* ZrO2: monoclinic ZrO2 with 1 C added and 3 O removed, in charge state −1, structure 763fc7: our DFT code (PBEsol) energy from the start -0.85 eV
* Mg4Ga3B6 (magnesium gallium boride) [Pmmm]: r2SCAN density 3.69 g/cm³, energy above competing phases 63 meV/atom, cohesive energy 4.14 eV/atom, states at Fermi level 0.25 per eV per atom
* MgScAlO4 (magnesium scandium aluminum oxide) [R3m]: r2SCAN density 3.54 g/cm³, energy above competing phases 54 meV/atom, cohesive energy 6.33 eV/atom
* SrCl2 (strontium chloride) [P4/nmm]: HSE06 calculated least direct gap 5.93 eV; vs measured: SrCl2 (Fm-3m): band gap 7.5 eV
* intermetallic NiPdBi2 (001) surface [Pmma]: learned potential, on a structure that it relaxed and DFT didn't adsorption energy of H by a learned potential, which relaxed the structure -0.40 eV, adsorption energy of O by a learned potential, which relaxed the structure 0.97 eV, adsorption energy of H less that of O by a learned potential, which relaxed the structure -1.37 eV
* HfO2: polar orthorhombic HfO2 with 1 O and 2 Ti added, and 2 Hf removed, in charge state −2, structure 7c2b70: our DFT code (PBEsol) energy from the start -0.14 eV
* CaZnSi (calcium zinc silicide) [P6_3/mmc]: r2SCAN density 3.51 g/cm³, energy above competing phases -55 meV/atom, cohesive energy 3.27 eV/atom, states at Fermi level 0.14 per eV per atom
* MoS2: monolayer MoS2 with 2 Ni and 1 Re added, and 1 Mo and 1 S removed, structure ce42f0: our DFT code (PBEsol) energy from the start 0.04 eV
* CaLaTeI3 [P21/m]: r2SCAN+rVV10 net moment 0.00 μB/atom
* Na4Th3Te8 (sodium thorium telluride) [R-3m]: HSE06 calculated least direct gap 1.56 eV
* V3Pt [P4/mmm]: PBE calculated band gap 0.00 eV; vs measured: V3Pt (A15, Pm-3n): band gap 0 eV (a metal, no gap)
* as-grown cubic GaN with 10^16 cm⁻³ Mg doping (growth conditions: 850 °C, anion share 1): VASP (PBEsol) acceptor level 0.127 eV
* intermetallic CsPd3Bi2 [P6/mmm]: r2SCAN+rVV10 energy of formation -0.22 eV/atom
* intermetallic TaW (102) surface [P4/nmm]: PBE surface energy 2.84 J/m2
* BeGa2Br4 [P21]: HSE06 calculated least direct gap 3.83 eV
* high-k/metal gate stack of TiC, 1.8 nm HfO2 and 0.74 nm interfacial SiO2 whose cap plane contains 1 Al, oxygen plane 2 N and contact plane 4 Hf: PBEsol work of separation 8.02 J/m²
* GeH3(OMe), 200 °C: PySCF (B3LYP, small basis) saddle energy on oxide 0.77 eV, reaction energy on oxide -0.16 eV, log10 of the selectivity for oxide 2.24, log10 of the exposure that coats the hole, in Pa·s 10.2
* HfTeSe [Pnma]: r2SCAN energy of formation -1.27 eV/atom
* ScAlN2 (scandium aluminum nitride) [R-3m]: r2SCAN net moment 0.00 μB/atom
* Zn3Be2Se5 (zinc beryllium selenide) [C2], (001) surface: DD-RSH-CAM, with the vacuum from r2SCAN ionisation energy by DD-RSH-CAM 7.17 eV, electron affinity by DD-RSH-CAM 3.28 eV
* Si, doped with 10^19.5 cm⁻³ B, grown at 1200 °C: HSE (25% exact exchange in Si, 33% in Ge) defect energies with mass action log10 of the holes per cm³ 19.50, supersaturation -0.0864 eV
* LiCuCl2 (lithium copper chloride) [R-3m]: r2SCAN density 3.53 g/cm³, energy above competing phases 112 meV/atom, cohesive energy 3.24 eV/atom
* TiN on 2.6 nm HfO2 and 0.4 nm SiO2, cap plane with 1 Y, oxygen plane with 2 N: PBEsol interface line-up with HSE06 oxide band edges effective work function 4.37 eV
* AcCuC (actinium copper carbide) [C2/m]: r2SCAN net moment 0.00 μB/atom